HISS run on molecular N2 trapped interstitially in an amorphous In/Ga/Zn oxide, In:Ga:Zn = 1:1:4, Fermi level at the bottom of the conduction band, with N2 gas as the reference state (remark: a learned potential made the glass; not checked against measurements; without dispersion) finished: site-to-site spread (1σ) in formation energy next to voids for charge state 0 = 0.35 eV
DD-PBE0 run on single water molecule incorporated molecularly or as two hydroxyl groups in amorphous indium gallium zinc oxide (In:Ga:Zn = 5:1:6), Fermi level at the conduction band minimum, against water vapour (remark: a learned potential made the glass; not checked against measurements, and a related check on crystals missed; without dispersion) finished: standard deviation over sites beside voids of the formation energy (charge 0, as two hydroxyls) = 0.34 eV, standard deviation over sites beside voids of the formation energy (charge 0, as a whole molecule) = 0.36 eV